Computed values

formula & case & method & remark & result \\
\hline
a-HfO$_2$ with a surface OH coverage of 6.7 per nm² & reaction [C6H6N]* + Hf(NO3)4 → NO3* + [C6H6N]Hf(NO3)3 at a full inhibitor layer of aniline (bound by aniline + OH* → C6H6N* + H2O; 4.2 per nm²), less one molecule per cell,, in-plane cell area 1.19 nm² & HSE06-D3(BJ)//r2SCAN+rVV10 & not checked against measurements; in the adsorbed product the ligand only bridges to the surface; one patch of a glass that a learned potential made & energy change of reaction from isolated reactants to adsorbed products -0.45 eV \\
amorphous Al2O3 with 7.2 OH per nm² & reaction SiMe2(NMe2)2 → SiMe2(NMe2)* + NMe2* (with one of the surface's OH pulled off it and onto the Si in the product's settled form, so that the unit has no bond to the surface; SiMe2(NMe2)2 = bis(dimethylamino)dimethylsilane), 1.11 nm² cell & optB88-vdW//r2SCAN+rVV10 & r2SCAN+rVV10 missed its lab check on barriers; one patch of a glass that a learned potential made; other bonds change too; the saddle covers only part of the step; the slab has a lower form & activation energy E$_a$ referenced to the adsorbed state 1.80 eV; transition-state level, with the zero of energy at the separated reactants 0.23 eV \\
bare Mo(110) slab & MoO2Cl2 adsorbed on a full inhibitor layer of hexanethiol (bound by HexSH → C6H13S* + ½ H2; 5.9 per nm²), in-plane cell area 1.54 nm² & optB88-vdW//r2SCAN+rVV10 & not checked against measurements; it binds more strongly between the inhibitors & adsorption energy of the intact molecule, negative when bound -0.70 eV \\
β-Si$_3$N$_4$(0001) with 6.0 Si-H/nm² and 6.0 NH/nm² & reaction Ru(tmm)(CO)3 → Ru(tmm)(CO)2* + CO (Ru(tmm)(CO)3 = tricarbonyl(trimethylenemethane)ruthenium), cell footprint 1.50 nm², gas pressure set to 10 Pa & transition-state theory on r2SCAN+rVV10 & this method missed its lab check on sticking probabilities; from a constrained structure, not a true saddle; with estimated vibrations & log10 of net reaction events per site per second at 150 °C, disregarding competing reactions -16.1; log10 of net reaction events per site per second at 250 °C, disregarding competing reactions -13.3; log10 of net reaction events per site per second at 350 °C, disregarding competing reactions -11.5; log10 of net reaction events per site per second at 450 °C, disregarding competing reactions -10.1 \\
bare W(110) slab & reaction Mo(NMe2)4 → Mo(NMe2)3* + NMe2* (Mo(NMe2)4 = tetrakis(dimethylamido)molybdenum) at a full inhibitor layer of aniline (bound by aniline → C6H6N* + ½ H2; 2.7 per nm²), less one molecule per cell,, cell footprint 1.48 nm², gas pressure set to 10 Pa & transition-state theory on r2SCAN+rVV10 & not checked against measurements; a higher saddle may lie on the way; its electronic state is in doubt; with estimated vibrations & log10 A (s⁻¹), reaction from the adsorbed state, 250 °C 8.6; log10(k/s⁻¹) from the adsorbed state at 250 °C -1.0 \\
bare Cu(111) slab & reaction C4H7O2* + H2O → nPrCOOH + OH* at a full inhibitor layer of butanoic acid (bound by nPrCOOH → C4H7O2* + ½ H2; 6.1 per nm²), in-plane cell area 1.48 nm² & RPBE//r2SCAN+rVV10 & r2SCAN+rVV10 missed its lab check on layers' densities and losses & energy change of reaction from isolated reactants to adsorbed products -0.26 eV; ΔE, separated reactants → separated products -0.97 eV; ΔE$_{rxn}$ (separated reactants → separated products, surface annealed) -1.77 eV; byproduct desorption energy, E$_{des}$ -0.71 eV \\
bare Ru(0001) slab & H2O adsorbed on a full inhibitor layer of CF3COOH (bound by CF3COOH → C2O2F3* + ½ H2; 6.3 per nm²), in-plane cell area 1.57 nm² & r2SCAN+rVV10 & - & shortest adsorbate–surface O–Ru distance (O of the adsorbate, Ru of the surface) 2.14 Å; shortest adsorbate–surface H–O distance (H of the adsorbate, O of the surface) 1.74 Å; total Bader charge of the adsorbed molecule 0.12 e \\
bare TiN(100) surface & reaction Hf(OtBu)4 → C16H35HfO4* + H* (by C-H scission, with the H going to the surface's N; Hf(OtBu)4 = tetrakis(tert-butoxo)hafnium), in-plane cell area 1.78 nm² & RPBE//r2SCAN+rVV10 & not checked against measurements; the product is barely a minimum & energy change of reaction from isolated reactants to adsorbed products 3.24 eV \\
SiOCH, modeled as methylated amorphous SiO$_2$ with 2.8 Si-CH$_3$ and 1.4 OH per nm² & reaction O-[C3H9Si]* + SiH(NMe2)3 → O-SiH(NMe2)2* + [C3H9Si]NMe2 (SiH(NMe2)3 = tris(dimethylamino)silane) at a full inhibitor layer of (dimethylamino)trimethylsilane (bound by SiMe3(NMe2) + H* → SiC3H9* + C2H7N; 0.7 per nm²), cell footprint 1.45 nm², gas pressure set to 10 Pa & transition-state theory on HSE06-D3(BJ)//r2SCAN+rVV10 & not checked against measurements; from a constrained structure, not a true saddle; one patch of a glass that a learned potential made; the slab may have a lower form; with estimated vibrations & log10 of net reaction events per site per second at 150 °C, disregarding competing reactions -18.9; log10 of net reaction events per site per second at 250 °C, disregarding competing reactions -15.9; log10 of net reaction events per site per second at 350 °C, disregarding competing reactions -13.9 \\
Si(100)-(2×1), with one H on each dimer atom & reaction Si-H* + MoOCl4 → Si-(MoOCl4·H)*, 1.18 nm² cell, gas at 10 Pa & transition-state theory on optB88-vdW//r2SCAN+rVV10 & r2SCAN+rVV10 missed its lab check on sticking probabilities; a higher saddle may lie on the way; an electron probably moves on adsorption; the product can fall back, so it assumes a further step that takes 1 s; with estimated vibrations & log10 of net reaction events per site per second at 150 °C, disregarding competing reactions -6.3; log10 of net reaction events per site per second at 250 °C, disregarding competing reactions -7.5; log10 of net reaction events per site per second at 350 °C, disregarding competing reactions -8.3; log10 of net reaction events per site per second at 450 °C, disregarding competing reactions -8.8 \\
hydroxylated monoclinic ZrO2(-111), with 4.5 bridging OH per nm², carrying the product of Ru(C6H6)(chd) → Ru(C6H6)* + chd & reaction Ru(C6H6)* + H2 → RuH(C6H6·H)*, 1.33 nm² cell & rev-vdW-DF2//r2SCAN+rVV10 & not checked against measurements; a lower path may exist & activation energy E$_a$ referenced to the adsorbed state 0.52 eV; transition-state level, with the zero of energy at the separated reactants 0.38 eV \\
a-MoO$_3$ with 4.1 OH/nm² (Mo native oxide model) & reaction O-H* + Ru(EtCp)(dmpd) → O-Ru(EtCp)* + Hdmpd (Ru(EtCp)(dmpd) = (2,4-dimethylpentadienyl)(ethylcyclopentadienyl)ruthenium), in-plane cell area 1.46 nm² & optB88-vdW//r2SCAN+rVV10 & not checked against measurements; one patch of a glass that a learned potential made & ΔE, separated reactants → separated products -0.28 eV \\
clean C54-TiSi$_2$(001) & H2O adsorbed on a full inhibitor layer of butanal (bound by butanal → C4H7O* + H*; 3.8 per nm²), in-plane cell area 1.57 nm² & optB88-vdW//r2SCAN+rVV10 & r2SCAN+rVV10 missed its lab check on layers' densities and losses; the slab has a lower form & adsorption energy of the intact molecule, negative when bound -0.53 eV \\
native oxide of tungsten, modeled as amorphous WO$_3$ with 4.1 OH per nm² & reaction [C4H9O3P]H* + MoO2Cl2 → [C4H9O3P]MoO2Cl* + HCl at a full inhibitor layer of butylphosphonic acid (bound by BuPO3H2 + OH* → PC4H10O3* + H2O; 1.4 per nm²), less one molecule per cell,, cell footprint 1.46 nm², gas pressure set to 10 Pa & transition-state theory on rev-vdW-DF2//r2SCAN+rVV10 & not checked against measurements; a lower path may exist; from a constrained structure, not a true saddle; one patch of a glass that a learned potential made; the products lie above the transition state; with estimated vibrations & activation energy of the reaction from the adsorbed state, from the local Arrhenius slope at 400 °C 0.69 eV; log10(k/s⁻¹) from the adsorbed state at 400 °C 8.1; log10 of the fraction of impinging molecules that react at 400 °C -5.2 \\